Calculated properties

[r2SCAN meta-GGA] orthorhombic In₃TaO₇(0 1 1) surface (C222₁, orthorhombic): surface energy = 0.78 J/m2
[r2SCAN meta-GGA] cubic Mg₃Ni₂(3 1 0) surface (P4₁32, cubic), spin polarisation off (remark: perhaps lowered by a distortion): surface energy = 1.07 J/m2